Compound  Symmetry  Case  Functional  Remark  Result
niobium(III) nitride (NbN)  Fm-3m  under a constant hydrostatic tension of 2 GPa, in shear on (110) along [1-10], other stresses relaxed, stress and strain counted from the hydrostatic state  PBEsol  in r2SCAN the structure is unstable, or nearly so, even before it's strained  true shear stress τ at γ = 21% 26.0 GPa; true shear stress τ at γ = 24.5% 23.9 GPa
one Cr atom on free-standing monolayer 1H-MoS2 with two S vacancies, one in each face and as close as they can be, at 4% biaxial tension  -  -  r2SCAN+rVV10  this method missed its lab check  E_sheet + E_free atom − E_sheet+atom at the most stable site 3.07 eV; transition-state energy for penetration relative to the free atom -1.25 eV; energy at the most stable site relative to bulk Cr 0.68 eV; energy at the through-sheet saddle point with respect to bulk chromium 2.50 eV; relative energy of the deepest site (zero: adatom on pristine sheet) -1.21 eV; transition-state energy for passing through the sheet, relative to an adatom on the pristine sheet 0.61 eV